Calculated properties

Calculations on an Al atom (in AlCl2; bonded to 2 Cl, and to 3 O of the surface) of the adsorbed product of the step O-H* + AlCl3 → O-AlCl2* + HCl on ZrO₂(001) (monoclinic, hydroxylated, bridging OH at 7.5 nm⁻²) (θ = 0.93 nm⁻²) with HSE06 ΔSCF on r2SCAN+rVV10 geometries (remark: not checked against measurements; the product may have lower forms) yield a XPS chemical shift of Al 2p3/2 vs. Al bonded to 3 Cl in AlCl₃(g) of -3.48 eV.

With HSE06 ΔSCF on r2SCAN+rVV10 geometries, we obtain for a surface Al atom (bonded to 4 O, and to Cl of the adsorbate; 1.0 Å below the adsorbate-free surface's top heavy atom) beside intact adsorbed ZrCl4 on bare a-Al₂O₃ (θ = 0.90 nm⁻²) (remark: its lab check passed, but had no case like this; one small patch, and a learned potential made the glass; at best metastable, as a reacted form is lower) an Al 2p3/2 core-level shift with respect to the substrate line of 0.56 eV.

With PBEsol ΔSCF on r2SCAN+rVV10 geometries, we obtain for an Al atom (bonded to 3 C, and to O of the surface) of intact adsorbed AlEt3 on clean (100) surface of MgO (θ = 0.71 nm⁻²) (remark: not checked against measurements) a shift in Al 2p3/2 binding energy from that of Al bonded to 3 C in triethylaluminium vapour of -2.34 eV.

Calculations on a surface Al atom (bonded to 3 N, and to F of the adsorbate; 0.1 Å below the adsorbate-free surface's top heavy atom) beside intact adsorbed octafluorocyclobutane on clean (101̄0) surface of AlN (θ = 1.08 nm⁻²) with HSE06 ΔSCF on r2SCAN+rVV10 geometries (remark: its lab check passed, but had no case like this) yield an Al 2p3/2 core-level shift with respect to the substrate line of 0.97 eV.